Calculated properties

1. RbCoMnCl6 (P1): r2SCAN+U+rVV10 mean net atomic charge of Rb from Bader analysis 0.89 e, mean net atomic charge of Co from Bader analysis 1.28 e, mean net atomic charge of Mn from Bader analysis 1.62 e, mean net atomic charge of Cl from Bader analysis -0.63 e
2. CuAu2Al2 (Pmmn): r2SCAN mean net atomic charge of Cu from Bader analysis 0.20 e, mean net atomic charge of Au from Bader analysis -1.98 e, mean net atomic charge of Al from Bader analysis 1.87 e
3. ZnGe2Cl6 (C2/c): r2SCAN+rVV10 mean net atomic charge of Zn from Bader analysis 1.19 e, mean net atomic charge of Ge from Bader analysis 1.17 e, mean net atomic charge of Cl from Bader analysis -0.59 e
4. NaLi6BiO6 (R-3m): r2SCAN mean net atomic charge of Na from Bader analysis 0.89 e, mean net atomic charge of Li from Bader analysis 0.88 e, mean net atomic charge of Bi from Bader analysis 2.54 e, mean net atomic charge of O from Bader analysis -1.45 e
5. Pd5AgSi (P4/mmm): r2SCAN mean net atomic charge of Pd from Bader analysis -0.25 e, mean net atomic charge of Ag from Bader analysis 0.14 e, mean net atomic charge of Si from Bader analysis 1.11 e
6. CaScSi3O8(OH) (P-1): r2SCAN mean net atomic charge of Ca from Bader analysis 1.66 e, mean net atomic charge of Sc from Bader analysis 2.17 e, mean net atomic charge of H from Bader analysis 0.66 e, mean net atomic charge of Si from Bader analysis 3.33 e, mean net atomic charge of O from Bader analysis -1.61 e
7. Ag4Au4Sn (I4/mmm): r2SCAN mean net atomic charge of Ag from Bader analysis 0.13 e, mean net atomic charge of Au from Bader analysis -0.27 e, mean net atomic charge of Sn from Bader analysis 0.57 e
8. Nb4NiC2 (Cmcm): r2SCAN mean net atomic charge of Nb from Bader analysis 1.30 e, mean net atomic charge of Ni from Bader analysis -1.37 e, mean net atomic charge of C from Bader analysis -1.92 e
9. GdPS (Pnma): r2SCAN mean net atomic charge of Gd from Bader analysis 1.85 e, mean net atomic charge of P from Bader analysis -0.56 e, mean net atomic charge of S from Bader analysis -1.29 e
10. Zn4B6O12Te (I-43m): r2SCAN mean net atomic charge of Zn from Bader analysis 1.20 e, mean net atomic charge of B from Bader analysis 2.45 e, mean net atomic charge of O from Bader analysis -1.57 e, mean net atomic charge of Te from Bader analysis -0.59 e
11. Sc6GaSi2 (Immm): r2SCAN mean net atomic charge of Sc from Bader analysis 1.11 e, mean net atomic charge of Ga from Bader analysis -2.44 e, mean net atomic charge of Si from Bader analysis -2.12 e
12. Ni3Al4 (Ia-3d): r2SCAN mean net atomic charge of Ni from Bader analysis -2.39 e, mean net atomic charge of Al from Bader analysis 1.79 e
13. TbMnGe (Pnma): r2SCAN mean net atomic charge of Tb from Bader analysis 1.42 e, mean net atomic charge of Mn from Bader analysis 0.23 e, mean net atomic charge of Ge from Bader analysis -1.65 e
14. Sc2Mn3Si4 (P21/c): r2SCAN mean net atomic charge of Sc from Bader analysis 1.48 e, mean net atomic charge of Mn from Bader analysis 0.29 e, mean net atomic charge of Si from Bader analysis -0.96 e
15. Sc3Pt2Ga9 (Immm): r2SCAN mean net atomic charge of Sc from Bader analysis 1.54 e, mean net atomic charge of Pt from Bader analysis -1.47 e, mean net atomic charge of Ga from Bader analysis -0.19 e
16. Nb2PtZn3 (P63/mmc): r2SCAN mean net atomic charge of Nb from Bader analysis 0.89 e, mean net atomic charge of Pt from Bader analysis -1.58 e, mean net atomic charge of Zn from Bader analysis -0.07 e
17. Ca3Zn8In (R3m): r2SCAN mean net atomic charge of Ca from Bader analysis 1.30 e, mean net atomic charge of Zn from Bader analysis -0.46 e, mean net atomic charge of In from Bader analysis -0.20 e
18. AcOsAl4Si2 (P4/mmm): r2SCAN mean net atomic charge of Ac from Bader analysis 1.60 e, mean net atomic charge of Os from Bader analysis -5.00 e, mean net atomic charge of Al from Bader analysis 1.78 e, mean net atomic charge of Si from Bader analysis -1.86 e
19. La2Ni4Ga5 (Fmmm): r2SCAN mean net atomic charge of La from Bader analysis 1.46 e, mean net atomic charge of Ni from Bader analysis -0.55 e, mean net atomic charge of Ga from Bader analysis -0.15 e
20. Sc6C2Se3S (C2/m): r2SCAN mean net atomic charge of Sc from Bader analysis 1.70 e, mean net atomic charge of C from Bader analysis -2.27 e, mean net atomic charge of Se from Bader analysis -1.37 e, mean net atomic charge of S from Bader analysis -1.54 e
21. Ca2MgPt4Ga3 (P-4m2): r2SCAN mean net atomic charge of Ca from Bader analysis 1.45 e, mean net atomic charge of Mg from Bader analysis 1.57 e, mean net atomic charge of Pt from Bader analysis -1.40 e, mean net atomic charge of Ga from Bader analysis 0.37 e
22. Co2GaAl (Fm-3m): r2SCAN mean net atomic charge of Co from Bader analysis -1.09 e, mean net atomic charge of Ga from Bader analysis 0.18 e, mean net atomic charge of Al from Bader analysis 2.00 e
23. C12H5Cl2F4Hg2NO2 (P21): r2SCAN+rVV10 mean net atomic charge of N from Bader analysis 0.36 e, mean net atomic charge of H from Bader analysis 0.09 e, mean net atomic charge of Hg from Bader analysis 0.76 e, mean net atomic charge of C from Bader analysis 0.20 e, mean net atomic charge of O from Bader analysis -0.49 e, mean net atomic charge of Cl from Bader analysis -0.51 e
24. SrPt2Zn3 (P6/mmm): r2SCAN mean net atomic charge of Sr from Bader analysis 1.40 e, mean net atomic charge of Pt from Bader analysis -1.13 e, mean net atomic charge of Zn from Bader analysis 0.29 e